First-principles data

* gas-phase reaction Al(C2H5)3 → Al(C2H5)2(CH2) + CH3: r2SCAN-D4//PBE0-D3(BJ) (remark: not checked against measurements) ΔrH(298 K) 309.0 kJ/mol
* the reaction Mo(CH2CHCH2)Cp(CO)2* → Mo(CH2CHCH2)Cp(CO)* + CO* on Mo(321): rev-vdW-DF2 (remark: the barrier may be far too high, as the path may not begin at the reactant's lowest pose) length of the breaking Mo-C bond in the transition state 2.50 Å, ν_imag of the transition state (magnitude, slab frozen) 199 cm-1, net charge on the adsorbate at the saddle point (Bader partitioning) -2.51 e, ZPE correction to the forward barrier 0.06 eV